Calculated properties

formula; space group; case; functional; computed E_g [eV]; experimental value
InNbO4; Pnc2; +2.4% (001) biaxial strain, out-of-plane dimension fixed; rev-vdW-DF2; 3.0; -
MgO4Sn3; Cmcm; -; PBEsol; 0.0; -
AgF6GeTl; P312; (0001) plane strained biaxially by -3%; DD-r2SCANH; 7.7; -
wolframite-type O4WZn; -; -2.4% uniaxial deformation along [001]; HSE06; 4.4; -
fcc Pd; -; -; GW (G₀W₀@PBEsol); 0.0; band gap 0 eV (a metal, no gap)
B3Al2P4As; R3m; -; sX-LDA; 0.0; -
AlGaN4Sc2; P4/mmm; at 4.5 GPa; LDA; 0.4; -
GaMo2Ta; P4/mmm; -; HSE06; 0.0; -
MgGa2GeN4; I-42m; on the lattice of MgGa2SnN4; HSE06; 2.7; -
CaAl2C2; P-3m1; -3.6% biaxial strain in the (0001) plane, other dimensions held; HSE06; 1.6; -
Cs2SnBrCl3I2; Fmm2; +3% biaxial strain in the (100) plane; DD-RSH-CAM; 3.4; -
Ge2O7Y2; C2/m; -; DD-RSH-CAM; 7.9; -